We ran r2SCAN on the N_2O≡Si• dangling bond with added Br, near the Si₄O₅N₂/Si(001) interface (1.9 Å into the amorphous Si4O5N2 from interface 1) (remark: one site in one model; the site was built around H, so may be tight; a lower structure may be missing; not checked against measurements) and found that its passivation reaction energy (negative if exothermic) exchanging atoms with Br2 molecules (Fermi level at mid-gap of Si) is -2.25 eV and its passivation reaction energy (negative if exothermic) from HBr, releasing 1/2 H2 (Fermi level at mid-gap of Si) is -1.71 eV.